Relaxed structures from a DFT study of CH3CHI adsorbed on Rh(111) precovered with 1.9 (EtCp) per nm²

They can include metastable forms and reference structures, such as a clean host or a free molecule. Learned potentials proposed many of the starting structures, and made any amorphous part.

A slab (C23H31IRh100), relaxed in rev-vdW-DF2 with the first 50 atoms held:
155
Lattice="13.4753 0 0 -6.7377 11.67 0 0 0 25" pbc="T T F"
Rh 0 1.556 6
Rh 2.695 1.556 6
Rh 5.39 1.556 6
Rh 8.085 1.556 6
Rh 10.78 1.556 6
Rh -1.347 3.89 6
Rh 1.348 3.89 6
Rh 4.043 3.89 6
Rh 6.738 3.89 6
Rh 9.433 3.89 6
Rh -2.695 6.224 6
Rh 0 6.224 6
Rh 2.695 6.224 6
Rh 5.39 6.224 6
Rh 8.085 6.224 6
Rh -4.043 8.558 6
Rh -1.347 8.558 6
Rh 1.348 8.558 6
Rh 4.043 8.558 6
Rh 6.738 8.558 6
Rh -5.39 10.892 6
Rh -2.695 10.892 6
Rh 0 10.892 6
Rh 2.695 10.892 6
Rh 5.39 10.892 6
Rh 1.348 0.778 8.2
Rh 4.043 0.778 8.2
Rh 6.738 0.778 8.2
Rh 9.433 0.778 8.2
Rh 12.128 0.778 8.2
Rh 0 3.112 8.2
Rh 2.695 3.112 8.2
Rh 5.39 3.112 8.2
Rh 8.085 3.112 8.2
Rh 10.78 3.112 8.2
Rh -1.347 5.446 8.2
Rh 1.348 5.446 8.2
Rh 4.043 5.446 8.2
Rh 6.738 5.446 8.2
Rh 9.433 5.446 8.2
Rh -2.695 7.78 8.2
Rh 0 7.78 8.2
Rh 2.695 7.78 8.2
Rh 5.39 7.78 8.2
Rh 8.085 7.78 8.2
Rh -4.043 10.114 8.2
Rh -1.347 10.114 8.2
Rh 1.348 10.114 8.2
Rh 4.043 10.114 8.2
Rh 6.738 10.114 8.2
Rh 2.69 4.666 10.346
Rh -2.703 9.333 10.339
Rh 8.089 0.007 10.384
Rh 1.333 2.323 10.361
Rh 4.05 2.327 10.352
Rh 6.763 2.335 10.37
Rh 9.441 2.343 10.394
Rh 12.126 2.332 10.391
Rh -2.689 4.66 10.372
Rh -0.013 4.667 10.378
Rh 5.404 4.676 10.362
Rh 8.103 4.676 10.394
Rh -1.346 7.003 10.359
Rh 1.328 7.003 10.373
Rh 4.043 7.008 10.364
Rh 6.724 7.008 10.379
Rh 9.42 6.995 10.373
Rh 2.688 9.347 10.367
Rh 5.385 9.347 10.373
Rh 8.073 9.338 10.364
Rh 0 9.363 10.377
Rh -4.059 11.659 10.368
Rh -1.334 11.666 10.362
Rh 4.043 11.668 10.395
Rh 6.734 11.663 10.374
Rh 2.727 1.567 12.498
Rh 5.371 1.569 12.501
Rh 10.782 1.556 12.495
Rh 1.384 3.882 12.508
Rh 4.036 3.872 12.502
Rh 6.737 3.89 12.511
Rh 2.663 6.216 12.515
Rh -2.715 6.274 12.522
Rh 1.327 8.531 12.514
Rh 4.006 8.545 12.514
Rh 6.712 8.544 12.511
Rh -4.034 8.575 12.5
Rh -1.364 8.589 12.505
Rh -2.695 10.879 12.499
Rh 0.026 1.529 12.604
Rh -0.036 6.235 12.627
Rh 8.033 6.237 12.612
Rh 2.664 10.858 12.622
Rh 8.095 1.582 12.679
Rh -1.28 3.835 12.685
Rh 9.47 3.936 12.67
Rh 5.323 6.193 12.676
Rh -5.357 10.883 12.704
Rh 5.375 10.865 12.695
Rh -0.026 10.889 12.758
C 0.041 0.892 14.631
C 10.319 4.523 14.62
C -2.665 5.928 14.562
C -1.194 5.916 14.59
C 2.116 11.178 14.65
C 1.235 0.017 14.729
C 12.338 0.001 14.686
C 6.577 0.166 14.744
C 8.777 0.987 14.671
C 7.398 1.39 14.709
C -1.944 3.7 14.738
C 5.179 6.159 14.658
C -5.95 10.321 14.721
C 6.049 10.304 14.708
H 1.264 3.717 14.783
C -0.767 4.535 14.778
C 0.713 10.689 14.793
H 2.852 1.426 14.973
H 9.59 1.616 15.036
H -0.654 6.745 15.047
H -1.636 9.061 15.014
H 5.559 0.174 15.134
H 11.384 0.327 15.101
H 7.042 2.342 15.105
H 11.514 2.689 15.147
H -3.201 6.732 15.074
H 4.735 7.073 15.084
H 0.866 8.561 15.061
H -5.363 9.491 15.116
H 5.473 9.469 15.112
H 0.031 1.812 15.216
H 5.483 4.068 15.174
H 9.431 4.284 15.221
H 3.803 4.627 15.205
I 7.437 6.624 15.177
H 2.892 10.669 15.238
H -3.444 11.4 15.226
C 2.498 0.47 15.416
H 1.567 6.116 15.411
C 0.535 4.195 15.481
C 4.841 4.918 15.451
C 0.437 9.436 15.592
C -1.029 9.189 15.933
H 0.317 3.428 16.244
C 1.217 5.383 16.158
H 4.904 5.083 16.542
H 1.018 9.525 16.532
H -1.456 10.032 16.498
H -1.145 8.287 16.55
H 2.091 5.039 16.729
C 2.296 0.648 16.928
H 0.537 5.893 16.858
H 1.525 1.402 17.145
H 3.231 0.975 17.409
H -4.755 11.372 17.395

A slab (C23H31IRh100), relaxed in rev-vdW-DF2 with the first 50 atoms held:
155
Lattice="13.4753 0 0 -6.7377 11.67 0 0 0 25" pbc="T T F"
Rh 0 1.556 6
Rh 2.695 1.556 6
Rh 5.39 1.556 6
Rh 8.085 1.556 6
Rh 10.78 1.556 6
Rh -1.347 3.89 6
Rh 1.348 3.89 6
Rh 4.043 3.89 6
Rh 6.738 3.89 6
Rh 9.433 3.89 6
Rh -2.695 6.224 6
Rh 0 6.224 6
Rh 2.695 6.224 6
Rh 5.39 6.224 6
Rh 8.085 6.224 6
Rh -4.043 8.558 6
Rh -1.347 8.558 6
Rh 1.348 8.558 6
Rh 4.043 8.558 6
Rh 6.738 8.558 6
Rh -5.39 10.892 6
Rh -2.695 10.892 6
Rh 0 10.892 6
Rh 2.695 10.892 6
Rh 5.39 10.892 6
Rh 1.348 0.778 8.2
Rh 4.043 0.778 8.2
Rh 6.738 0.778 8.2
Rh 9.433 0.778 8.2
Rh 12.128 0.778 8.2
Rh 0 3.112 8.2
Rh 2.695 3.112 8.2
Rh 5.39 3.112 8.2
Rh 8.085 3.112 8.2
Rh 10.78 3.112 8.2
Rh -1.347 5.446 8.2
Rh 1.348 5.446 8.2
Rh 4.043 5.446 8.2
Rh 6.738 5.446 8.2
Rh 9.433 5.446 8.2
Rh -2.695 7.78 8.2
Rh 0 7.78 8.2
Rh 2.695 7.78 8.2
Rh 5.39 7.78 8.2
Rh 8.085 7.78 8.2
Rh -4.043 10.114 8.2
Rh -1.347 10.114 8.2
Rh 1.348 10.114 8.2
Rh 4.043 10.114 8.2
Rh 6.738 10.114 8.2
Rh 2.69 4.664 10.342
Rh -2.702 9.332 10.34
Rh 8.089 0.009 10.381
Rh 10.783 0.002 10.394
Rh 1.333 2.323 10.359
Rh 4.048 2.325 10.352
Rh 6.763 2.335 10.37
Rh 9.437 2.341 10.397
Rh 12.125 2.333 10.391
Rh -2.694 4.666 10.379
Rh -0.019 4.656 10.366
Rh 5.404 4.673 10.359
Rh 8.104 4.677 10.395
Rh -1.353 7.002 10.357
Rh 1.334 7.005 10.36
Rh 4.048 7.011 10.357
Rh 6.728 7.005 10.382
Rh 9.437 6.988 10.401
Rh 5.393 9.349 10.378
Rh 8.078 9.336 10.372
Rh -0.002 9.361 10.372
Rh 2.693 9.354 10.361
Rh -4.06 11.658 10.37
Rh -1.336 11.665 10.363
Rh 6.735 11.664 10.375
Rh 2.724 1.569 12.498
Rh 5.367 1.568 12.499
Rh 10.78 1.561 12.496
Rh 1.371 3.887 12.506
Rh 4.028 3.87 12.499
Rh 6.728 3.888 12.511
Rh 0.013 6.247 12.515
Rh 2.668 6.221 12.507
Rh 1.341 8.534 12.504
Rh 6.715 8.543 12.521
Rh -4.024 8.578 12.513
Rh -1.363 8.583 12.503
Rh 4.009 8.554 12.51
Rh -2.694 10.876 12.503
Rh 0.026 1.546 12.596
Rh 9.446 3.929 12.65
Rh 5.31 6.189 12.645
Rh 8.031 6.237 12.611
Rh 2.671 10.869 12.614
Rh 8.084 1.577 12.693
Rh -1.306 3.871 12.695
Rh -2.682 6.266 12.654
Rh -5.359 10.889 12.715
Rh -0.023 10.883 12.729
Rh 5.381 10.875 12.7
C 0.039 0.948 14.629
C 5.069 6.173 14.637
C 2.121 11.173 14.645
C 1.23 0.07 14.734
C 6.561 0.091 14.734
C 12.334 0.058 14.685
C 8.737 0.979 14.686
C 7.345 1.339 14.718
C -2.084 3.654 14.709
C 10.102 4.372 14.656
C -0.979 4.589 14.746
C -3.004 5.81 14.682
C -1.572 5.933 14.657
C -5.958 10.376 14.738
C 6.041 10.361 14.721
H 1.073 3.838 14.779
C 0.734 10.643 14.752
H 2.869 1.462 14.941
H -1.057 6.827 15.008
H 4.56 7.071 15.021
H 1.071 8.543 15.044
H 5.546 0.048 15.133
H 11.376 0.389 15.088
H 9.528 1.624 15.069
H 6.959 2.278 15.118
H 11.471 2.644 15.112
I 7.246 6.735 15.143
H 5.461 9.532 15.131
H -5.371 9.551 15.143
H 0.033 1.876 15.204
H 5.412 4.095 15.186
H 3.716 4.615 15.18
H -3.619 6.573 15.155
H 2.911 10.678 15.224
H 9.255 4.025 15.262
H 1.304 6.278 15.252
H -0.604 9.064 15.296
H -3.459 11.438 15.262
C 2.494 0.529 15.415
C 4.743 4.933 15.439
C 0.341 4.337 15.46
C 0.447 9.352 15.473
C 1.003 5.578 16.051
H 0.152 3.609 16.27
H 4.783 5.114 16.529
H 1.909 5.295 16.606
H 0.332 6.105 16.747
C 2.28 0.773 16.917
C 0.716 9.473 16.981
H 1.534 1.562 17.093
H 1.77 9.72 17.18
H 3.22 1.085 17.395
H 0.094 10.264 17.427
H -4.81 11.527 17.416
H 0.488 8.527 17.494

A slab (C23H31IRh100), relaxed in rev-vdW-DF2 with the first 50 atoms held:
155
Lattice="13.4753 0 0 -6.7377 11.67 0 0 0 25" pbc="T T F"
Rh 0 1.556 6
Rh 2.695 1.556 6
Rh 5.39 1.556 6
Rh 8.085 1.556 6
Rh 10.78 1.556 6
Rh -1.347 3.89 6
Rh 1.348 3.89 6
Rh 4.043 3.89 6
Rh 6.738 3.89 6
Rh 9.433 3.89 6
Rh -2.695 6.224 6
Rh 0 6.224 6
Rh 2.695 6.224 6
Rh 5.39 6.224 6
Rh 8.085 6.224 6
Rh -4.043 8.558 6
Rh -1.347 8.558 6
Rh 1.348 8.558 6
Rh 4.043 8.558 6
Rh 6.738 8.558 6
Rh -5.39 10.892 6
Rh -2.695 10.892 6
Rh 0 10.892 6
Rh 2.695 10.892 6
Rh 5.39 10.892 6
Rh 1.348 0.778 8.2
Rh 4.043 0.778 8.2
Rh 6.738 0.778 8.2
Rh 9.433 0.778 8.2
Rh 12.128 0.778 8.2
Rh 0 3.112 8.2
Rh 2.695 3.112 8.2
Rh 5.39 3.112 8.2
Rh 8.085 3.112 8.2
Rh 10.78 3.112 8.2
Rh -1.347 5.446 8.2
Rh 1.348 5.446 8.2
Rh 4.043 5.446 8.2
Rh 6.738 5.446 8.2
Rh 9.433 5.446 8.2
Rh -2.695 7.78 8.2
Rh 0 7.78 8.2
Rh 2.695 7.78 8.2
Rh 5.39 7.78 8.2
Rh 8.085 7.78 8.2
Rh -4.043 10.114 8.2
Rh -1.347 10.114 8.2
Rh 1.348 10.114 8.2
Rh 4.043 10.114 8.2
Rh 6.738 10.114 8.2
Rh -2.696 9.332 10.343
Rh -0.007 0.012 10.362
Rh 2.694 0.004 10.357
Rh 5.408 0 10.363
Rh 10.784 0.012 10.364
Rh 1.354 2.34 10.365
Rh 4.045 2.335 10.371
Rh 6.745 2.332 10.364
Rh 9.417 2.346 10.415
Rh -1.354 2.354 10.369
Rh 0.008 4.647 10.404
Rh 2.703 4.66 10.383
Rh 5.381 4.669 10.384
Rh 8.095 4.661 10.378
Rh 10.778 4.664 10.378
Rh -1.349 6.986 10.36
Rh 1.347 6.99 10.353
Rh 4.042 7.027 10.387
Rh 6.737 7.01 10.369
Rh 9.434 6.993 10.355
Rh 0.009 9.336 10.356
Rh 2.71 9.334 10.363
Rh 5.388 9.342 10.376
Rh 8.076 9.334 10.364
Rh 1.353 11.666 10.379
Rh 5.401 1.525 12.513
Rh -0.009 1.57 12.498
Rh 10.772 1.565 12.504
Rh 6.736 3.893 12.515
Rh 0.021 6.246 12.506
Rh 5.393 6.225 12.511
Rh 2.695 6.254 12.525
Rh 8.063 6.258 12.508
Rh -1.361 8.544 12.505
Rh 1.352 8.527 12.509
Rh -4.042 8.568 12.513
Rh -5.364 10.906 12.496
Rh -2.704 10.875 12.498
Rh 2.694 10.892 12.489
Rh 2.703 1.524 12.578
Rh 8.06 1.532 12.646
Rh -2.702 6.254 12.576
Rh 6.739 8.568 12.632
Rh -0.016 10.819 12.643
Rh 5.412 10.943 12.633
Rh -1.358 3.906 12.696
Rh 1.36 3.888 12.699
Rh 4.077 3.887 12.681
Rh 9.397 3.924 12.778
Rh 4.045 8.566 12.808
C 2.745 1.983 14.639
C 3.92 2.886 14.646
C -2.644 5.783 14.62
C 6.256 9.039 14.643
C 0.176 10.425 14.592
C 6.142 10.514 14.628
C 1.568 2.883 14.674
C -1.964 3.516 14.746
C 3.481 4.246 14.711
C 2.005 4.25 14.727
C -1.484 4.869 14.664
C 3.962 9.649 14.74
C 4.753 10.887 14.666
C 10.04 3.567 14.807
C 9.621 4.942 14.783
H 7.983 6.344 14.85
C 4.867 8.53 14.829
H 1.144 9.971 14.852
H 11.104 0.173 15.028
H 4.89 2.543 15.014
H 6.862 4.096 14.999
H -0.512 5.204 15.025
H 6.95 11.166 14.959
H 0.608 2.536 15.06
H 4.072 5.042 15.145
I 7.483 0.939 15.225
H -1.411 2.678 15.173
H 1.443 5.066 15.179
H -2.594 6.742 15.152
H 7.062 8.584 15.236
H 2.971 9.64 15.193
H 2.001 0.067 15.31
H 3.746 0.244 15.338
H 9.47 2.761 15.267
H 5.094 6.471 15.321
H 2.548 7.038 15.278
H -1.019 8.829 15.295
H -1.888 10.371 15.312
C 8.418 5.533 15.48
C -0.911 9.91 15.504
C 2.807 0.777 15.552
C 4.642 7.374 15.766
C 7.323 4.564 15.891
C 3.188 7.154 16.171
H 6.529 5.086 16.446
H 8.805 6.055 16.379
H 7.711 3.762 16.537
H -0.653 10.022 16.572
H 5.242 7.581 16.676
H 2.809 8.013 16.745
H 3.079 6.261 16.804
C 2.752 1.16 17.038
H 1.805 1.662 17.287
H 3.575 1.843 17.3
H 2.839 0.266 17.674
